With r²SCAN, we obtain for a neutral O vacancy in Rb2SnSi3O9 in P63/m (site 12i at 0.03 0.78 0.61, O-rich) a formation enthalpy of 5.37 eV. Calculations on a neutral missing La atom in LaTi₂Al₂₀ in Fd-3m, No. 227 (La-rich) with r²SCAN yield a formation enthalpy of 3.12 eV. With r2SCAN+rVV10, we obtain for a neutral missing Zn atom in ZnSnSb₂ in I-42d, No. 122 (Zn-rich) a formation enthalpy of 1.22 eV. Calculations on a neutral missing K atom in KAlH₄P₄O₁₄ in P-1, No. 2 (K-rich) with r2SCAN+rVV10 yield a formation enthalpy of 6.57 eV.